{"compound": "gold diffusion along the coincidence-site-lattice interface between rhodium (111) and titanium-terminated TiN(111)", "system": "16:13 coincidence cell, rotation angle 13.9°, TiN strained by -0.4% and -0.4%", "method": "DFT (PBEsol)", "remark": "the same calculation in r2SCAN missed its lab check; an idealized interface", "energy of the substitutional Au above the most stable state of Au there [eV]": 0.00}
{"compound": "Au transport along the Σ11 (113)/[1-10] symmetric tilt grain boundary in face-centred cubic Cu", "method": "RPBE", "remark": "the same calculation in r2SCAN missed its lab check", "energy of the substitutional Au above the most stable state of Au there [eV]": 0.00, "energy of the pair of substitutional Au and a vacancy on Cu sites above the most stable state of Au there [eV]": 0.71}